DFT results

When the etch step (*O)3Si(OH) + HF(g) + NH3(g) → (*O)2SiF(OH) + *OH + NH3(g) (HF breaking the Si-O back bond, with NH3 as the proton's relay) on amorphous SiO2 with 4.1 OH per nm² (at a site where one Si atom starts bonded to O at 1.60, O at 1.63, O at 1.64, O at 1.64 Å, 1.45 nm² cell) is calculated with r2SCAN+rVV10 (remark: not checked against measurements; a proton is already shared or passed in the adsorbed state; one patch of a glass that a learned potential made; one site of one small amorphous model; the surface is metastable, as it has a lower form), the coadsorption energy of the two molecules before reaction (negative = bound) is -1.83 eV.
We ran HSE06 at r2SCAN's lattice on a complex of substitutional aluminum on the germanium site and substitutional nitrogen on the oxygen site (Al_Ge–N_O) in hexagonal GeO2 (charge +1, C1 symmetry, local vibrational mode: the 3rd highest of 5 found about its light atoms, in a phonon gap) (remark: its lab check passed, but had no case like this) and found that its vibrational frequency in the harmonic approximation is 425 1/cm.
We ran rev-vdW-DF2 on the dissociation of adsorbed MoOF4 into adsorbed MoOF3 and F on B-precovered Mo(110) (23.2 B atoms per nm²) (lateral cell area: 1.12 nm²) (remark: DFT didn't follow the whole path) and found that its d(Mo–F) at the transition state for the bond being cleaved is 2.28 Å, its magnitude of the TS imaginary frequency with the slab atoms held fixed is 48 1/cm, its net Bader charge on the adsorbate in the activated complex is -0.61 e and its zero-point vibrational energy correction to the forward reaction barrier is 0.00 eV.
We ran ωB97M-V/SMD//B3LYP-D4 on the third transition state in the aqueous cleavage of the Si-O bond of Si(OH)F2-OH by HF with HCl (3 further explicit waters, etchant at 1 mol/L, its parts already together, associative path; at this point: Si-O breaks) and found that its WBI of the Si–O bond to the leaving group is 0.26, its IAO partial charge of the central Si is 2.06 e and its leaving-oxygen IAO charge is -0.69 e.
We ran r2SCAN meta-GGA on an O atom (bonded to 1 In, 1 Ga and 1 Zn; 3.33 Å from the defect) at an O vacancy (charge 0; the missing O was bonded to 1 In and 3 Zn; nearest metals Zn at 1.5 Å, In at 1.9 Å, Zn at 2.3 Å, Zn at 2.5 Å and Zn at 3.7 Å) in amorphous In-Ga-Zn oxide (In:Ga:Zn = 2:1:2) (remark: such values missed their lab check; a learned potential made the glass) and found that its C_Q(¹⁷O) is 5.24 MHz and its EFG asymmetry parameter η is 0.23.
When the band of the Ge-H stretch of GeH bonded to three Ge (5 modes per cell) at the reacting site before the step Ge-H* + Hf(NMe2)4 → Ge-Hf(NMe2)3* + HNMe2 on H–Ge(111) (one Ge–H bond per surface Ge) (A_cell = 1.2 nm²) is calculated with DFT (PBEsol), the intensity-weighted harmonic frequency ΣI_iω_i/ΣI_i is 1990 1/cm.
We ran HSE06-D3(BJ)//r2SCAN+rVV10 on the reaction Zr* + 4 F* + DME(g) → Zr vacancy + ZrF4(DME)(g) (DME = 1,2-dimethoxyethane) at a top Zr atom (originally bonded to 6 F) on β-ZrF4(100) slab (A = 1.54 nm² per surface cell) (remark: not checked against measurements) and found that its overall reaction energy per atom removed is 1.90 eV.
When an In atom (with a share of the trapped electrons; neighbours O at 2.03, 2.17 and 2.18 Å; nearest metal In at 3.10 Å; 1.5 Å from the defect) at an O vacancy (charge 0; the missing O was bonded to 4 In; nearest metals In at 1.5 Å, In at 2.2 Å, In at 2.2 Å, In at 2.5 Å and In at 3.7 Å) in amorphous In-Ga oxide (In:Ga = 3:1) is calculated with LAK ΔSCF on r2SCAN geometries (remark: not checked against measurements; a learned potential made the glass), the ΔEB(In 3d) with respect to the pristine-film In average is 0.00 eV.
We ran transition-state theory on r2SCAN+rVV10 on the reaction Si-O + NH3 → Si-NH2 + H-O of one molecule with one Si-O bond in vitreous Hf2Si2O5N2 (at one 1.61 Å bond picked for a low product, with the attacked Si bonded to 3 O and 1 N, and the leaving O to 1 Si and 1 Hf at an angle of 97° to the bond) (remark: not checked against measurements; a learned potential made the glass; other bonds change too; the highest of 2 saddles; includes the molecule's move from another atom, where it may react more easily; no tunnelling or back reaction) and found that its common logarithm of the preexponential factor A in s⁻¹ (T = 25 °C, zero-point contribution included) is 15.8, its common logarithm of the preexponential factor A in s⁻¹ (T = 400 °C, zero-point contribution included) is 14.6 and its common logarithm of the preexponential factor A in s⁻¹ (T = 900 °C, zero-point contribution included) is 14.3.
We ran r2SCAN meta-GGA on a Ga atom (bonded to 4 O; 2.62 Å from the defect) at an O vacancy holding one H (charge +1; as H on metal; the missing O was bonded to 3 Ga; nearest metals Ga at 1.9 Å, Ga at 1.9 Å, Ga at 2.6 Å, In at 3.2 Å and Ga at 3.3 Å) in indium gallium oxide (amorphous, 1 In per 2 Ga) (remark: such values missed their lab check; a learned potential made the glass) and found that its C_Q(⁷¹Ga) is 13.7 MHz and its EFG asymmetry parameter η is 0.31.
When substitutional nitrogen on the oxygen site (N_O) in anatase TiO2 (spin magnetic moments of 1 and 0 μB in charge states +2 and +1, respectively, metastable in charge state +1) is calculated with HSE06 + one-dimensional multiphonon theory (remark: one charge is never the lowest (negative U); it has rearranged away from the named sites; a lower electronic state was found; one vibration describes it poorly; other routes probably dominate; depends on where the coupling is taken; such values missed their lab check badly, and real capture can be far faster), the σn (direct multiphonon, 300 K, q = +2) is 4.7e-17 cm², the σn (direct multiphonon, 150 K, q = +2) is 4.3e-17 cm², the σn (direct multiphonon, 450 K, q = +2) is 4.6e-17 cm², the direct multiphonon rate coefficient for electron capture at T = 300 K into the defect with initial charge q = +2 is 5.9e-10 cm³/s and the activation energy of the electron capture cross-section near 300 K, charge state +2 is 0.00 eV.
When the etch step (*As)2(*AsBr)InBr → the surface without it + InBr(g) (InBr leaving; once the site has reacted with 1 Br2) on bare In0.5Ga0.5As(110) (1.46 nm² cell) is calculated with HSE06-D3(BJ)//r2SCAN+rVV10 (remark: not checked against measurements; it's only for a move to another site; the alloy is an ordered stand-in), the reaction energy with the products still adsorbed is 1.62 eV.
When a complex of substitutional scandium on the silicon site and a silicon antisite on the carbon site (Sc_Si–Si_C) in 4H-SiC (4H polytype, charge 0, spin 1/2, on the quasi-cubic site of C and the quasi-cubic site of Si, about C3v symmetry, nucleus: Si with 3 Si at 2.17 to 2.18 Å and 1 Sc at 2.53 Å, part of the defect and with the most spin) is calculated with DD-PBE0 on HSE06 geometries (remark: the isotropic part lacks core polarization), the ²⁹Si Fermi contact term is -123 MHz and the ²⁹Si dipolar hyperfine coupling T (A∥ = a_iso + 2T) is -64.0 MHz.
We ran r2SCAN meta-GGA on a Zn atom (bonded to 5 O; to 4 O without the defect; 2.44 Å from the defect) at interstitial H (charge +1; as a hydroxyl; nearest metals Ga at 2.4 Å, Zn at 2.4 Å, Ga at 3.0 Å, Zn at 3.1 Å and Zn at 3.5 Å) in gallium zinc oxide (amorphous, 1 Ga per 1 Zn) (remark: such values missed their lab check; a learned potential made the glass) and found that its zinc-67 quadrupolar coupling C_Q is -11.2 MHz and its EFG asymmetry parameter η is 0.83.
We ran r2SCAN-D4//ωB97X-D3(BJ) on the gas-phase ligand exchange SiBr4 + Al(N(CH3)2)3 → SiBr3N(CH3)2 + Al(N(CH3)2)2Br (remark: not checked against measurements) and found that its enthalpy barrier at 298 K with respect to the free reactants on the singlet potential energy surface is 15.2 kJ/mol.
When CH3CH(CH3)NC(CH3)NC(CH3)CH3/NiAl(100) (Al-terminated) is calculated with detailed balance with unit sticking on RPBE//rev-vdW-DF2 (remark: the same calculation in rev-vdW-DF2 missed its lab check on binding energies), the log10 k_des(200 °C) in s⁻¹ is 2.0, the log10 k_des(300 °C) in s⁻¹ is 5.2 and the log10 k_des(400 °C) in s⁻¹ is 7.4.
When the reaction Mn(HCOO)2* → Mn vacancy + Mn(HCOO)2(g) at a top Mn atom (originally bonded to 5 Cl) on MnCl2(10-14) surface (A = 1.58 nm² per surface cell) is calculated with HSE06-D3(BJ)//r2SCAN+rVV10 (remark: not checked against measurements), the ΔE_des of the etch product is 2.98 eV.
When aqueous HF2⁻ attack on the Si-H bond of SiH2(SiH3)-H, a cluster model of silicon, in the presence of NH4⁺ (3 more waters included explicitly, 1 mol dm⁻³ etchant with its components already associated, proceeds associatively) is calculated with ωB97M-V/C-PCM//B3LYP-D4 (remark: this method missed its lab check), the free energy of activation ΔG_act (25 °C, max. rise from reactants or any prior minimum) is 78.6 kJ/mol and the log10 of the pseudo-first-order Eyring rate constant per bond in s⁻¹ at 25 °C and 1 mol/L preassociated etchant is -1.0.
When an O atom (bonded to 2 In and 2 Zn at 1.94 to 2.22 Å) in amorphous In-Zn oxide (In:Zn = 2:1) (defect-free, quenched sample 7) is calculated with LAK on r2SCAN geometries (remark: such values missed their lab check; a learned potential made the glass), the C_Q(¹⁷O) is 1.86 MHz.
We ran DD-r2SCAN + one-dimensional multiphonon theory with HSE06 coupling on Fe on Hf's site in HfSiO4 (space group I41/amd) (net spin 7 μB at charge +1 and 6 μB at charge 0, in a metastable form at charge +1) (remark: the spin is unsure; from an extrapolated curve; near or past the s-wave limit, so it only shows fast capture; such values missed their lab check badly, and real capture can be far faster) and found that its σp (direct multiphonon, 300 K, q = 0) is 1.2e-13 cm².
When the product complex of the gas-phase ligand exchange Nb(N(CH3)2)5 + AlH(CH3)2 → NbH(N(CH3)2)4 + Al(N(CH3)2)(CH3)2 (singlet state) is calculated with PBE0-D3(BJ)//ωB97X-D3(BJ) (remark: not checked against measurements), the ΔH_298 with respect to the isolated reactants is -166.8 kJ/mol.
We ran HSE06 hybrid DFT on a (V_N + 2F) defect near the interface of Al2O3 with the Al0.25Ga0.75N(0001) substrate (interface 1 (Al2O3 on Ga-polar Al0.25Ga0.75N(0001)), 1.5 Å into the Al0.25Ga0.75N) (remark: one site in one model) and found that its integrated spin density in charge state -1 is 0.00 Bohr magnetons.
We ran HSE06-D3(BJ) on r2SCAN+rVV10 geometries on HfSSe (S-Hf-Se from the top) on ZrS2 in the AbC AbC stacking (site order bottom to top, uppercase = anion, coherently strained layers) (remark: not checked against measurements) and found that its ΔV (top vacuum − bottom vacuum) is 47.9 mV.
We ran r2SCAN ΔSCF on r2SCAN+rVV10 geometries on a C atom (in a molecule with no bond to the surface; bonded to H and 2 C; one of 2 alike) of intact adsorbed pyrrole on adsorbate-free Cu (111) facet (adsorption density 1.14 nm⁻²) (remark: not checked against measurements) and found that its initial-state part of the C 1s shift (relative to C bonded to H and 2 C in gaseous pyrrole, after adding the adsorbate-free surface's work function) is 2.13 eV.